Simulation summary

The (100) face of tetragonal Al2BaTe4 (P4/nbm) (slab thickness = 8.4 Å) was studied in BLYP+D3 (remark: doubtful: it includes the strain energy of another functional's geometry), where its surface energy per unit area equals 0.36 J/m².
The (010) face of monoclinic Al2Ga3NP4 (Cm) (slab thickness = 5.6 Å) was studied in SevenNet-0 (machine-learned potential), where its surface energy per unit area equals 0.67 J/m².
Within r²SCAN+SOC, the (110) face of monoclinic Ca8Sr4Ba (C2/m) (slab thickness = 10.3 Å) (remark: doubtful: it includes the strain energy of another functional's geometry) is found to have a surface energy per unit area of 0.51 J/m².
The (001) face of triclinic KGeTe3 (P-1) (slab thickness = 19.6 Å) was studied in LDA (remark: doubtful: it includes the strain energy of another functional's geometry), where its surface energy per unit area equals 0.30 J/m².
The (11-20) surface of Mg3N2 (R-3c) (10.8 Å film) was studied in SevenNet-0 (machine-learned potential), where its surface energy per unit area equals 1.30 J/m².
Within GGA-PBEsol, the (11-20) face of hexagonal PbYbLi (P-6m2) (slab thickness = 9.7 Å) is found to have a surface energy per unit area of 0.86 J/m².
Within HISS, the (010) surface of Ag2TlAsS4 (I222) (13.6 Å film) (remark: doubtful: it includes the strain energy of another functional's geometry) is found to have a surface energy per unit area of 0.15 J/m².
Within HSE06, the (100) face of tetragonal ordered Cd0.5Zn0.5S (P-4m2) (slab thickness = 5.9 Å) is found to have a surface energy per unit area of 0.46 J/m².
Within GGA-PBEsol, the (110) face of cubic RuTaLiSi (F-43m) (slab thickness = 10.6 Å) is found to have a surface energy per unit area of 2.39 J/m².
The (100) surface of Cs2TlSb (Imm2) (9.2 Å film) was studied in PET-MAD-S 1.6 (machine-learned potential), where its surface energy per unit area equals 0.29 J/m².
Within GGA-PBEsol, the (100) face of orthorhombic CdBeSe2 (Pna21) (slab thickness = 16.8 Å) is found to have a surface energy per unit area of 0.39 J/m².
The (110) face of tetragonal Cu2Ag (I4/mmm) (slab thickness = 3.8 Å) was studied in HSE06 (remark: doubtful: it includes the strain energy of another functional's geometry), where its surface energy per unit area equals 1.09 J/m².